Calculations on thermal ALD of ZrSi2 on Si-terminated ZrSi2(021) (axes c < a < b) from Zr(N(CH3)2)3Cp, then SiH3CH3 (doses: 10 Pa for 2 s then 100 Pa for 10 s, with 5 s purges) with a mean-field microkinetic model on optB88-vdW//rev-vdW-DF2 (worse than guessing on published processes) (remark: this model missed its lab check; the model has no sink for the precursor's carbon, so any that stays limits growth; no growth of ZrSi2, with solid C favoured; that may be false, as this functional puts deposition too far uphill) yield a net Si growth per cycle at 400 °C of 0.0057 atoms/nm² and a net Zr growth per cycle at 400 °C of 0.00 atoms/nm².

With a mean-field microkinetic model on rev-vdW-DF2 (worse than guessing on published processes), we obtain for thermal ALD of TaSi2 on Si-terminated TaSi2(10-12) from TaH3Cp2, then Si3H8 (doses: 10 Pa for 2 s then 100 Pa for 10 s, with 5 s purges) (remark: this model missed its lab check; the model has no sink for the precursor's carbon, so any that stays limits growth; saturation is unsure, as dense layers rebuild the surface; no growth of TaSi2, with solid SiC favoured; that may be false, as this functional puts deposition too far uphill) a net Si growth per cycle at 100 °C of 0.00 atoms/nm², a net Ta growth per cycle at 100 °C of 0.00 atoms/nm², a net Si growth per cycle at 200 °C of 0.00 atoms/nm², a net Ta growth per cycle at 200 °C of 0.00 atoms/nm², a net Si growth per cycle at 300 °C of 0.00 atoms/nm² and a net Ta growth per cycle at 300 °C of 0.00 atoms/nm².

Calculations on thermal ALD of TiSi2 on Si/Ti-terminated C54-TiSi2(131) (axes a < b < c) from Ti(N(CH3)2)4, then Si2Cl6, then H2 (doses: 10 Pa for 2 s then 100 Pa for 10 s then 100 Pa for 10 s, with 5 s purges) with a mean-field microkinetic model on rev-vdW-DF2 (worse than guessing on published processes) (remark: this model missed its lab check; the model has no sink for the precursor's carbon, so any that stays limits growth; saturation is unsure, as dense layers rebuild the surface; self-limited growth, off the film's composition, with solid TiN favoured) yield a net Si growth per cycle at 400 °C of 0.00 atoms/nm² and a net Ti growth per cycle at 400 °C of 2.3 atoms/nm².